Calculated properties

otherwise H-covered Si(001)-2×1, with its top layer of Ge, band of the wag of BH2 bonded to two Ge (one mode per cell) at the reacting site after the step B2H6(g) → BH3* + BH3(g) (at the two atoms of one dimer (bare Ge and bare Ge)), lateral cell size 2.4 nm² / r2SCAN+rVV10 (remark: not checked against measurements; this method's intensities are noisy on Si and Ge, and weak ones by twofold or more; the product may have lower forms) / absolute IR intensity A per cell (E-field perpendicular to the surface): 1.9 km/mol
β-Si3N4(0001) with 6.0 NH2 and 6.0 NH per nm², band of the bend of NH bonded to two Si (the lower in wavenumber of 2 such; one mode per cell) at the reacting site before the step N-H* + Hf(NEtMe)4 → N-Hf(NEtMe)3* + HNEtMe, 1.5 nm² cell / DFT-PBEsol (remark: not checked against measurements; rough, from few k-points) / in-plane infrared intensity Ix + Iy per cell: 140 km/mol
α-cristobalite SiO2(101) slab bearing 4.9 single silanols (≡Si-OH) per square nanometer of surface, band of the Si-O stretch of OH bonded to Hf and Si (mixed with the motion of the slab's own bonds; one mode per cell) at the reacting site after the step O-HfCl3* + N2H4 → O-HfCl2(NHNH2)* + HCl (earlier: HfCl4 binds at O-H and loses Cl as HCl), lateral cell size 1.6 nm² / rev-vdW-DF2 (remark: not checked against measurements; the product may have lower forms) / absolute IR intensity A per cell (E-field perpendicular to the surface): 55 km/mol